Crystal & Symmetry & System & Functional & Result \\
\hline
ZrAl3-type Pd3Tl & - & ε_biax = +0.5% in the (110) plane & MS2 & E_strain 0.472 meV/atom; half-trace of the in-plane stress tensor (compression negative) 1.009 GPa \\
KSrCO3F & P-6m2, #187 & +3% strain applied along the [0001] axis & DFT (r2SCAN) & E_strain 4.144 meV/atom; longitudinal stress in uniaxial tension (+) or compression (−) 2.628 GPa \\
CuGaSe2 (CGSe) & P4/mmm, #123 & -1.5% strain applied along the [001] axis & PET-MAD-S 1.6 (machine-learned potential) & E_strain 1.370 meV/atom; longitudinal stress in uniaxial tension (+) or compression (−) -1.645 GPa \\
ZrGeTe & P4/nmm, #129 & +1.2% strain applied along the [001] axis & PET-OMat-S+D3(BJ) (machine-learned potential) & E_strain 1.130 meV/atom; longitudinal stress in uniaxial tension (+) or compression (−) 1.391 GPa \\
InSc3N4 & Pmm2 & +3% biaxial strain in the (001) plane, other dimensions held & DFT (r2SCAN) & E_strain 26.60 meV/atom; half-trace of the in-plane stress tensor (compression negative) 9.688 GPa \\
HfZr2TiO8 & C222 & -3% uniaxial strain along [100] & DFT (PBEsol) & E_strain 4.749 meV/atom; longitudinal stress in uniaxial tension (+) or compression (−) -3.656 GPa \\
Sc3Fe2Si3 (scandium iron silicide) & Cmcm, #63 & shear strain of +3.38% between the [100] and [010] directions & PET-OMat-S (machine-learned potential) & E_strain 5.149 meV/atom; tangential stress 3.125 GPa \\
WTi4C5 & R-3m & -2.25% biaxial strain in the (0001) plane & PET-OMat-S (machine-learned potential) & E_strain 18.23 meV/atom; half-trace of the in-plane stress tensor (compression negative) -13.07 GPa \\